Compound & Space group & Method & Remark & Result \\
\hline
KBOS & Cc & r²SCAN+rVV10 & - & shear modulus of elasticity 13.4 GPa; Young's modulus (Y) 35 GPa \\
NiZr4S8 & F-43m, no. 216 & r2SCAN meta-GGA & the magnetic order is undecided & magnetic moment per atom 0.01 μB/atom \\